Computed values

formula  symmetry  case  theory  remark  result
AlCuAg₂(100) surface  I4̄m2, tetragonal  3.8 Å film  DFT-PBE  -  density of states within about 0.2 eV of the Fermi level 0.424 states/eV per atom
Ni₂CoSi₆(101̄0) surface  P3̄m1, trigonal  13.1 Å film  DFT-PBEsol  -  density of states within about 0.2 eV of the Fermi level 0.278 states/eV per atom
HfTiSi2  Pmc21  -  RPBE  -  density of states within about 0.2 eV of the Fermi level 0.265 states/eV per atom
Bi  -  film with its surfaces parallel to the (112̄0) planes, about 14 Å thick  DFT-r2SCAN  -  density of states within about 0.2 eV of the Fermi level 0.216 states/eV per atom
Pt2Mo-type VNi2  Immm  (110) surface, 4.1 Å film  DFT (LDA)  -  density of states within about 0.2 eV of the Fermi level 0.781 states/eV per atom
PtTiSi₂(100) surface  Pmn2₁, orthorhombic  8.1 Å film  DFT-PBEsol  -  density of states within about 0.2 eV of the Fermi level 0.491 states/eV per atom
NiFeB₂(010) surface  Amm2, orthorhombic  7.1 Å film  DFT-PBEsol  -  density of states within about 0.2 eV of the Fermi level 0.589 states/eV per atom; spin polarisation near the Fermi level -21.73 %; largest spin moment on one atom 1.940 μB
Nb₂PdS₆  C2/m, monoclinic  free-standing 2D crystal, 1 layer  r2SCAN+rVV10  -  density of states within about 0.2 eV of the Fermi level 0.141 states/eV per atom
CdIn  P4/nmm  (110) surface, 4.5 Å film  DFT-PBEsol  doubtful: the k-mesh, or the interpolation on it, may be too coarse  density of states within about 0.2 eV of the Fermi level 0.699 states/eV per atom
Sb  -  film with its surfaces parallel to the (0001) planes, about 15 Å thick  DFT (LDA)  -  density of states within about 0.2 eV of the Fermi level 0.113 states/eV per atom
Ti₂WZrC₄(112̄0) surface  R3̄m, rhombohedral  6.2 Å film  DFT-PBEsol  -  density of states within about 0.2 eV of the Fermi level 0.394 states/eV per atom
C54 TiGe2  Fddd  (100) surface, 4.9 Å film  DFT (LDA)  -  density of states within about 0.2 eV of the Fermi level 0.533 states/eV per atom